Formula & Case & Method & Mean Bader net atomic charge on hafnium [e] & Mean Bader net atomic charge on zirconium [e] & Mean Bader net atomic charge on oxygen [e] \\
\hline
Pca2₁ Hf$_{0.5}$Zr$_{0.5}$O$_{2}$ & lattice-matched to the polar phase's (101) plane under +2% biaxial strain, own minimum-energy orientation, cation disorder from a single Hf$_{16}$Zr$_{16}$O$_{64}$ SQS & r²SCAN+rVV10 & 2.74 & 2.69 & -1.36 \\